Calculated properties

formula & case & method & remark & initial-state O 1s core-level binding energy shift relative to the O average in the defect-free film [eV] & O 1s BE shift (initial state only, same atom, defective minus pristine) [eV] \\
\hline
reduced-density amorphous InGaZnO$_4$ (ρ = 4.75 g cm⁻³) & O atom (bonded to 3 In; 3.28 Å from the defect) at interstitial H (charge -1; as a hydroxyl; nearest metals Zn at 2.4 Å, Zn at 2.4 Å, Zn at 2.5 Å, Zn at 2.5 Å and Ga at 2.6 Å) & r²SCAN & not checked against measurements; a learned potential made the glass; it may ionize in a larger cell; metals trap two of the electrons, and in HSE06 such forms are almost never as stable as charge +1; without the cell's charged background, about 0.2 eV higher per unit of positive charge; with the core hole its sign may differ & -0.33 & -0.36 \\